HISS + one-dimensional multiphonon theory with HSE06 coupling gives Y on Ti's site in rutile TiO2 (P42/mnm) (net spin 1 μB at charge 0 and 0 μB at charge -1) (remark: depends on the cell's size; the host also self-traps holes; from an extrapolated curve; other routes probably dominate; such values missed their lab check badly, and real capture can be far faster) a direct multiphonon capture cross-section at 300 K (hole capture at charge -1) of 8.1e-15 cm².
DD-r2SCAN + one-dimensional multiphonon theory with HSE06 coupling predicts that a rhodium atom occupying a magnesium lattice site in periclase (MgO) (spin magnetic moments of 0 and 1 μB in charge states +1 and 0, respectively) (remark: from an extrapolated curve; other routes probably dominate; depends on where the coupling is taken; such values missed their lab check badly, and real capture can be far faster) has a direct multiphonon capture cross-section at 300 K (electron capture at charge +1) of 7.5e-20 cm².
HISS + one-dimensional multiphonon theory with HSE06 coupling predicts that N on Si's site next to interstitial Ni in diamond cubic Si (Fd-3m) (net spin 1 μB at charge 0 and 0 μB at charge -1) (remark: other routes probably dominate; such values missed their lab check badly, and real capture can be far faster) has a direct multiphonon capture cross-section at 300 K (electron capture at charge 0) of 2.9e-23 cm².
HSE06 + one-dimensional multiphonon theory gives a complex of a scandium atom occupying a gallium lattice site and a lithium atom occupying a gallium lattice site in alpha-GaN (spin magnetic moments of 3 and 2 μB in charge states +1 and 0, respectively) (remark: the same atoms are lower as another defect; the spin is unsure; the carrier changes its orbital on the way; from an extrapolated curve; such values missed their lab check badly, and real capture can be far faster) a direct multiphonon capture cross-section at 300 K (hole capture at charge 0) of 8.1e-17 cm², a direct multiphonon capture cross-section at 150 K (hole capture at charge 0) of 1.2e-17 cm², a direct multiphonon capture cross-section at 450 K (hole capture at charge 0) of 1.9e-16 cm², a direct multiphonon capture coefficient at 300 K (hole capture at charge 0) of 8.1e-10 cm³/s and an activation energy of the capture cross-section near 300 K (hole capture at charge 0) of 0.06 eV.
HISS + one-dimensional multiphonon theory with HSE06 coupling predicts that a vanadium atom occupying a silicon lattice site in 3C-SiC (spin magnetic moments of 1 and 2 μB in charge states 0 and -1, respectively) (remark: other routes probably dominate; depends on where the coupling is taken; such values missed their lab check badly, and real capture can be far faster) has a direct multiphonon capture cross-section at 300 K (electron capture at charge 0) of 7.5e-21 cm².
HSE06 + one-dimensional multiphonon theory gives a vacancy on the boron sublattice in cubic BN (F-43m) (total spin moment of 2 μB in the +1 charge state and 3 μB in the 0 charge state, with a metastable structure in the +1 charge state) (remark: may be a broken-symmetry spin state; such values missed their lab check badly, and real capture can be far faster) a direct multiphonon capture cross-section at 300 K (hole capture at charge 0) of 2.4e-15 cm², a direct multiphonon capture cross-section at 150 K (hole capture at charge 0) of 3.4e-15 cm², a direct multiphonon capture cross-section at 450 K (hole capture at charge 0) of 1.9e-15 cm², a direct multiphonon capture coefficient at 300 K (hole capture at charge 0) of 2.7e-08 cm³/s and an activation energy of the capture cross-section near 300 K (hole capture at charge 0) of -0.01 eV.
HISS + one-dimensional multiphonon theory with HSE06 coupling gives a complex of hydrogen at an interstitial site and a carbon atom occupying a nitrogen lattice site in β-Si3N4 (at the N site with 3 Si neighbors (average distance 1.73 Å), spin moment 0 μB in the +2 charge state and 1 μB in the +1 charge state, with the +1 charge state in a metastable structure) (remark: one charge is never the lowest (negative U); the pair isn't bound at some charges; one vibration describes it poorly; such values missed their lab check badly, and real capture can be far faster) a direct multiphonon capture cross-section at 300 K (hole capture at charge +1) of 1.6e-22 cm².
r2SCAN + one-dimensional multiphonon theory with HSE06 coupling gives a tantalum atom occupying an aluminum lattice site in alpha-Al2O3 (R-3c) (spin magnetic moments of 2 and 3 μB in charge states 0 and -1, respectively) (remark: such values missed their lab check badly, and real capture can be far faster) a direct multiphonon capture cross-section at 300 K (electron capture at charge 0) of 1.9e-15 cm².
r2SCAN + one-dimensional multiphonon theory with HSE06 coupling gives an antimony atom occupying a hafnium lattice site in ordered Hf0.5Zr0.5O2 (Pc) (total spin moment of 1 μB in the -2 charge state and 0 μB in the -3 charge state, with a metastable structure in the -2 charge state) (remark: one charge is never the lowest (negative U); the same atoms are lower as another defect; such values missed their lab check badly, and real capture can be far faster) a direct multiphonon capture cross-section at 300 K (electron capture at charge -2) of 2.6e-19 cm².
DD-r2SCAN + one-dimensional multiphonon theory with HSE06 coupling predicts that Sb on Hf's site in HfSiO4 (I41/amd) (net spin 0 μB at charge -3 and 1 μB at charge -4) (remark: one charge is never the lowest (negative U); the repulsion is overstated; such values missed their lab check badly, and real capture can be far faster) has a direct multiphonon capture cross-section at 300 K (electron capture at charge -3) of 1e-24 cm².
DD-r2SCAN + one-dimensional multiphonon theory with HSE06 coupling gives a technetium atom occupying a germanium lattice site in rutile GeO2 (spin magnetic moments of 1 and 2 μB in charge states +2 and +1, respectively) (remark: such values missed their lab check badly, and real capture can be far faster) a direct multiphonon capture cross-section at 300 K (hole capture at charge +1) of 1.6e-18 cm².
DD-r2SCAN + one-dimensional multiphonon theory with HSE06 coupling gives a chlorine atom occupying a nitrogen lattice site in w-AlN (spin magnetic moments of 0 and 1 μB in charge states +2 and +1, respectively) (remark: from an extrapolated curve; near or past the s-wave limit, so it only shows fast capture; such values missed their lab check badly, and real capture can be far faster) a direct multiphonon capture cross-section at 300 K (electron capture at charge +2) of 3.6e-12 cm².